[r2SCAN+rVV10] ZrTiSn2Se8 (P3m1), lead at the tin position (Pb_{Sn}) (site 2 of 2), substitution level 1/6: substitution energy = 1.10 eV
[r2SCAN+D3(BJ)-ATM+SOC] Pd5InGe (P4/mmm), lithium at the palladium position (Li_{Pd}) (12-fold site), substitution level 1/20: substitution energy = -0.44 eV